First-principles data

With derived from HSE06, and from the study of self-trapping (r2SCAN, with the carrier's self-interaction removed), with any spin-orbit correction, we obtain for Zn5Al2S8 [I-4m2] a computed band gap, with any spin-orbit shift, less the depth of the self-trapped hole's level of 2.98 eV.
Calculations on YAgSb2 [P4/nmm] with r2SCAN meta-GGA yield a density of 7.43 g/cm³, an energy above competing phases of -5 meV/atom, a cohesive energy of 3.72 eV/atom and a states at Fermi level of 0.27 per eV per atom.